Computed values

| formula | symmetry | system | functional | result |
|---|---|---|---|---|
| B2GeMgO6 | R-3 | - | TM | directionally averaged hole effective mass (harmonic mean) 1.399 mₑ |
| LaLu2O4 | Cmcm | - | SevenNet-0 (machine-learned potential) | atomic volume 14.2 A^3/atom |
| orthorhombic zinc silicon nitride | Pna21 | - | DFT (r2SCAN) | electron effective mass m* 0.34 mₑ |
| Br4Li2Mg | Cmmm | - | DFT (LDA) | atomic volume 21.5 A^3/atom |
| CCuS2Ta2 | P3m1 | - | SevenNet-0 (machine-learned potential) | isotropic shear modulus μ (Hill approximation) 40.41 GPa; aggregate Young's modulus Y (VRH) 111.2 GPa; c11 198.1 GPa; c12 98.69 GPa; c13 132.7 GPa; c33 243.9 GPa |
| AsSbTe3 | C2/m | - | BEEF-vdW | softest optical mode frequency at q = 0 (negative if unstable) -58.07 1/cm |
| C10H8 (naphthalene) | P21/c | - | r2SCAN+rVV10 | electron effective mass m* 3.21 mₑ |
| CoInS2 | R-3m | lattice fixed to that of AuCoS2 | DFT (PBEsol) | ⟨dNN⟩ 2.226 Å; ⟨d⟩ from the In site to its 2 NNs 2.397 Å |
| ordered Hg0.2Zn0.8S0.4Se0.6 | R3m | - | SevenNet-l3i5 (machine-learned potential) | softest optical mode frequency at q = 0 (negative if unstable) 25.30 1/cm |
| La2LuAg | I4/mmm | - | MACE-MPA-0 (machine-learned potential) | softest optical mode frequency at q = 0 (negative if unstable) 41.32 1/cm |
| Cu3ClI2 | Imm2 | - | PET-MAD-S 1.6 (machine-learned potential) | softest optical mode frequency at q = 0 (negative if unstable) 42.00 1/cm |
| PdSiZr | P-62m | - | DFT (PBEsol) | electronic DOS in a window of about ±0.2 eV centered on the Fermi energy 0.421 states/eV per atom; isotropic shear modulus μ (Hill approximation) 82.47 GPa; aggregate Young's modulus Y (VRH) 213.8 GPa; energy relative to the Pnma phase 49.85 meV atom⁻¹; Poisson's ratio from the Hill-averaged bulk and shear moduli 0.296; vL (polycrystal) 6.062 km/s |